trigonal KNaPH (P3m1), +3% uniaxial strain along [11-20], other dimensions held by AM05 → hole mass (harmonic mean over directions) 1.145 m_e, energy relative to the unstrained cell 2.799 meV/atom, uniaxial stress, positive in tension 1.192 GPa
P2-sodium cobalt oxide (P6_3/mmc), +3% shear strain between [1-100] and [0001] by r²SCAN (remark: doubtful) → hole mass (harmonic mean over directions) 3.938 m_e